Task: estimate the PBEsol result for a neutral H interstitial defect in manganese palladium phosphide MnPdP in P-62m (supercell size: 27 atoms, reference: pure elements).
Answer: E_form 0.5 eV

Task: estimate the LDA result for a (11-20)-oriented surface of ordered Ga0.8Al0.2P0.6As0.4 in R3m (film thickness 5.9 Å).
Answer: ionization potential 5.5 eV

Task: estimate the HSE06+D3(BJ) result for an I atom occupying a S lattice site (next to 3 Mo) in NbMo3S4Se4 in Pmm2 (1-in-16 replacement).
Answer: mean density of states in a window of roughly ±0.4 eV centred on E_F 0.195 states/eV per atom

Q: What does r2SCAN give for an O atom occupying a N lattice site (site 5 of 7) in hafnium zirconium niobium nitride Hf3Zr3NbN7 in Cm (1-in-21 replacement)?
A: The a is 5.559 angstrom, the b-axis lattice constant is 3.210 angstrom, the c is 18.40 angstrom, the doped-site bond distance d_avg, averaged over the 6 nearest neighbours is 2.360 angstrom and the relative change in volume per atom is 0.153 %.

Task: estimate the r2SCAN result for a (1 0 0)-oriented surface of ordered Hg0.4Zn0.6S in Imm2 (film thickness 3.9 Å).
Answer: calculated bandgap energy 2.3 eV

Q: What does rev-vdW-DF2 give for a (0 1 0)-oriented surface of strontium silver germanide Sr2Ag2Ge in C2/c (film thickness 6.0 Å) (remark: doubtful: it includes the strain energy of another functional's geometry)?
A: The γ_surf is 0.8 J/m^2.

Task: estimate the PBEsol result for a (1 0 0)-oriented surface of intermetallic MgMnPd6 in I4mm (film thickness 3.9 Å).
Answer: γ_surf 1.8 J/m^2

Q: What does mBEEF give for a Sb atom occupying a Si lattice site in cobalt silicide Co3Si2 in P-3m1 (1-in-12 replacement)?
A: The mean density of states in a window of roughly ±0.4 eV centred on E_F is 0.333 states/eV per atom.

Q: What does BEEF-vdW give for a neutral Ge-on-Co antisite in Co2GaGe in Fm-3m (32-atom cell, from the pure elements) (remark: doubtful: it includes the strain energy of another functional's geometry)?
A: The E_form is 3.5 eV.

Task: estimate the MVS result for intermetallic ScNiAl in P31m.
Answer: mean density of states in a window of roughly ±0.4 eV centred on E_F 0.671 states/eV per atom

Q: What does r2SCAN give for a Ta atom occupying an Y lattice site in delafossite YCuO2 in R-3m (1-in-7 replacement) (remark: doubtful: the moment doesn't fit the electron count, so bands are partly filled on this k-mesh)?
A: The total magnetic moment per cell is 1.478 μ_B and the maximum atom-resolved spin moment is 0.797 μ_B.

Task: estimate the MACE-MPA-0 (machine-learned potential) result for the (100) surface of BaSr4Ca8 in C2/m (12.6 Å film).
Answer: γ_surf 0.4 J/m^2

Task: estimate the GAM result for a neutral H interstitial defect in intermetallic Mg2Hf2Ti in I4/mmm (supercell size: 25 atoms, reference: pure elements) (remark: doubtful: it includes the strain energy of another functional's geometry).
Answer: E_form -0.3 eV

Q: What does PBEsol give for a Cd atom occupying a Pd lattice site (5-fold site) in intermetallic Ba2PtPd3Ga4 in C222 (1-in-9 replacement)?
A: The a is 6.389 angstrom, the b-axis lattice constant is 6.317 angstrom, the c is 10.37 angstrom, the doped-site bond distance d_avg, averaged over the 5 nearest neighbours is 2.827 angstrom and the relative change in volume per atom is 1.863 %.

Q: What does r2SCAN give for a (10-10)-oriented surface of intermetallic Nb2PtAl3 in P6_3/mmc (film thickness 4.5 Å)?
A: The workfunction is 4.2 eV.

Q: What does PBEsol give for the (101) surface of Sc4ZrCu5 in P4/mmm (12.6 Å film)?
A: The workfunction is 3.7 eV.

Q: What does rMS-RPBEl give for a P atom occupying a Se lattice site (5-fold site) in calcium yttrium selenide CaY2Se4 in P2/m (1-in-16 replacement)?
A: The total magnetic moment per cell is 1 μ_B and the maximum atom-resolved spin moment is 0.273 μ_B.

Task: estimate the SG4 result for a (1 0 0)-oriented surface of intermetallic Ba6Mg2In in Fmmm (film thickness 6.1 Å).
Answer: workfunction 2.4 eV

Q: What does DD-r²SCANH give for a neutral Hg-on-As antisite in cesium potassium mercury arsenide Cs2K2HgAs2 in R-3m (supercell of 28 atoms)?
A: The total magnetic moment per cell is 1 μ_B and the maximum atom-resolved spin moment is 0.065 μ_B.

Q: What does PBEsol give for a Cu atom occupying a Zn lattice site in calcium zinc nitride Ca2ZnN2 in I4/mmm (1-in-5 replacement)?
A: The a is 3.535 angstrom, the c is 12.44 angstrom, the doped-site bond distance d_avg, averaged over the 2 nearest neighbours is 1.818 angstrom and the relative change in volume per atom is -0.998 %.

Q: What does optB86b-vdW give for an atomically thin sheet of zirconium tin selenide ZrSnSe4 in P2_1/m (1 monolayer) (remark: doubtful: it includes the strain energy of another functional's geometry)?
A: The enthalpy of formation is -0.7 eV atom⁻¹.

Task: estimate the SevenNet-0 (machine-learned potential) result for ordered Hf0.5Zr0.5Se0.5S0.5Te in C2/m (remark: doubtful: it includes the strain energy of another functional's geometry).
Answer: excess enthalpy over a mechanical mixture of P-3m1 HfZrSe2Te2 and P-3m1 HfZrS2Te2 1.242 meV atom⁻¹

Q: What does PET-OMAD-S (machine-learned potential) give for a neutral H interstitial in Al8P7As in Pm (32-atom cell, from the pure elements)?
A: The E_form is 1.1 eV.

Task: estimate the GAM result for the (101) surface of Zr4NiP in P4/mcc (8.1 Å film).
Answer: mean density of states in a window of roughly ±0.2 eV centred on E_F 1.032 states/eV per atom